Crystal  Symmetry  Case  Functional  Remark  net magnetic moment μ [Bohr magnetons per atom]
Ni7Zn3  C2/m  (010) surface plane, 5.4 Å film  PBEsol  -  0.23
YFe2GeP  I4mm  (100) surface, 3.9 Å film  LDA  -  0.36
Ca3FeO4  Pm-3m  -  HSEsol  -  0.50
NaFeP  P4/nmm  (101) surface plane, 9.8 Å film  r2SCAN  -  0.74
UO2Br  Cmcm  sheet, 1 layer  LDA+U+SOC  doubtful: differences from other cells or methods may come from unequal k-meshes, smearings or other settings  0.11
FePtNi6  P-6m2  -  r2SCAN  -  0.99
ZrNbCo4  F-43m  -  PBEsol  doubtful  0.07
MgRuCo2C  P4/mmm  -  PBEsol  -  0.36
MnCu3Al6  P3m1  (11-20) surface plane, 4.1 Å film  HSE12s  -  0.45
CuAsF5  C2/c  sheet, 1 layer  HSE06+D3  not the ground state  0.14
In4FeRu3Ga4  Imm2  -  PBEsol  -  0.07
FePt2Ga  I4/mmm  (100) surface plane, 5.8 Å film  SCAN+rVV10  -  0.84
FrRhF6  R-3  (11-20) surface plane, 8.0 Å film  r2SCAN  -  0.25
UNi2P2  I4/mmm  (100) surface, 7.4 Å film  PBEsol  -  0.45
MoRu2  -  (0001) film, about 13 Å thick, with Co for the outermost Ru  PBEsol  -  0.25
K4NiO4  C2/m  -  HSE06  -  0.22
1T''-VTe2  -  sheet, 1 layer  r2SCAN+D3(BJ)  -  0.43
MgSc2Mn  P4/mmm  -  PBEsol  -  0.20
Ba3IrO6  C2/m  (010) surface plane, 9.0 Å film  HSE06  not the ground state  0.30
Mn2SnF6  P-31m  (11-20) surface plane, 11.1 Å film  HSE06  -  1.11
Ti2C  -  (100) film, about 10 Å thick, with Cr for the outermost Ti  HISS  -  0.48
Cr3FeB2  Fmm2  -  TASK  doubtful  0.18
Mn5Ge  Cmmm  -  optPBE-vdW  doubtful  0.50
MnPt2Al4  R-3m  (0001) surface plane, 13.5 Å film  PBEsol+SOC  -  0.31
Ir2Co3PtAl2  Pmmm  -  r2SCAN  -  0.82
delafossite PdCoO2  -  (11-20) surface plane, 4.2 Å film  LDA  -  0.29
RhCo2Ni  I4/mmm  (100) surface, 5.4 Å film  vdW-DF2  -  1.32
CoSb2O6  P-31m  (10-10) surface plane, 9.0 Å film  HSE06  not the ground state  0.33
MnNiSe2  P-3m1  (10-10) surface plane, 9.4 Å film  PBEsol+SOC  -  0.78
V2Ni3  Cmcm  (001) surface plane, 8.2 Å film  PBEsol  -  0.02
SmSeO3Cl  Pnma  -  r2SCAN  -  0.83
MnPt2Ni9  P-3m1  (0001) surface plane, 18.6 Å film  r2SCAN  -  0.96